Computed values

With CCSD(T)//ωB97X-D3(BJ), we obtain for the gas-phase dissociative electron attachment e⁻ + POBr → PBr + O⁻ (remark: not checked against measurements) a thermochemical onset at 0 K of 5.01 eV.

With ωB97M-V//ωB97X-D3(BJ), we obtain for the gas-phase dissociative ionization e⁻ + Pt(CO)2(SMe2) → Pt(CO)(SMe2) + CO⁺ + 2 e⁻ (remark: not checked against measurements) a thermochemical onset at 0 K of 15.05 eV.

Calculations on the gas-phase dissociative ionization e⁻ + AlBr3(py) → AlBr2(py)⁺ + Br + 2 e⁻ (py: pyridine) with B2GP-PLYP-D3(BJ)//ωB97X-D3(BJ) (remark: not checked against measurements) yield a thermochemical onset at 0 K of 9.99 eV.

Calculations on the gas-phase dissociative electron attachment e⁻ + CrO2Me2 → CrO2Me + CH3⁻ with B2GP-PLYP-D3(BJ)//ωB97X-D3(BJ) (remark: not checked against measurements; the double hybrid and the other functionals disagree; spin-contaminated) yield a thermochemical onset at 0 K of 4.55 eV.

With PBE0-D3(BJ)//ωB97X-D3(BJ), we obtain for the gas-phase dissociative electron attachment e⁻ + SiH(OEt)3 → Si(OEt)3 + H⁻ (remark: not checked against measurements) a thermochemical onset at 0 K of 3.33 eV.

Calculations on the gas-phase dissociative ionization e⁻ + Bi(vinyl)2 → Bi(vinyl)⁺ + C2H3 + 2 e⁻ with CCSD(T)//ωB97X-D3(BJ) (remark: not checked against measurements) yield a thermochemical onset at 0 K of 9.60 eV.

Calculations on Be(OH)⁻ formation through loss of neutral OH in DEA to gaseous Be(OH)2 with CCSD(T)//ωB97X-D3(BJ) (remark: not checked against measurements) yield a thermochemical onset at 0 K of 5.13 eV.

With PBE0-D3(BJ)//ωB97X-D3(BJ), we obtain for the gas-phase ion-pair formation e⁻ + HfCl4 → HfCl3⁺ + Cl⁻ + e⁻ (remark: not checked against measurements) a thermochemical onset at 0 K of 9.41 eV.

Calculations on the gas-phase electron-impact dissociative ionization e + GeCl3(NH2) → GeCl3⁺ + NH2 + 2e with B2GP-PLYP-D3(BJ)//ωB97X-D3(BJ) (remark: not checked against measurements) yield a thermochemical onset at 0 K of 12.01 eV.

With r2SCAN-D4//ωB97X-D3(BJ), we obtain for the gas-phase ion-pair formation e⁻ + TeMe → Te⁻ + CH3⁺ + e⁻ (remark: not checked against measurements) a thermochemical onset at 0 K of 10.36 eV.

With CCSD(T)//ωB97X-D3(BJ), we obtain for the gas-phase dissociative ionization e⁻ + GaMe(NHMe) → GaMe⁺ + NHMe + 2 e⁻ (remark: not checked against measurements) a thermochemical onset at 0 K of 9.73 eV.

Calculations on the electron-induced heterolytic dissociation Mo(CO)(NH3) → Mo(NH3)⁻ + CO⁺ in the gas phase with CCSD(T)//ωB97X-D3(BJ) (remark: not checked against measurements) yield a thermochemical onset at 0 K of 14.81 eV.